Computed values

| Crystal | Space group | Method | Remark | Formation energy [eV/atom] |
|---|---|---|---|---|
| RbNa2H3 | Immm | HSE06 | - | -0.20 |
| In5Al2Sb7 | I-4m2 | r2SCAN+SOC | doubtful: it includes the strain energy of another functional's geometry | -0.25 |
| SnSiO4 | P2/c | PBEsol | - | -2.20 |
| Pb3SnO | Pm-3m | rMS-RPBEl | - | -0.21 |
| Ba2CaSi6 | R-3 | r²SCAN | - | -0.40 |
| YPdAs | P63mc | PBEsol | - | -1.21 |
| Cu2ZnBr4 | I-42m | PBEsol | - | -0.62 |
| HfZrCS | P-6m2 | vdW-DF-C09 | doubtful: it includes the strain energy of another functional's geometry | -1.61 |
| In2Ga2BN5 | R3m | PBEsol | - | -0.13 |
| Li2SrGeS4 | I-42m | PET-OMat-S (machine-learned potential) | - | -1.26 |
| LaScGa2 | P4/mmm | r²SCAN | - | -0.65 |
| Mo2PtRh | P4/mmm | BEEF-vdW | - | -0.22 |
| NaBe4P3 | R-3m | MS1 | - | -0.42 |
| Dy2ScInO | P4/mmm | r²SCAN | - | -1.60 |
| CrPtS2 | R-3m | r²SCAN | doubtful: it relaxed to a cell whose proportions differ from the given one's by over 8% | -0.61 |
| Ti2InAlC | P4/mmm | r²SCAN | - | -0.42 |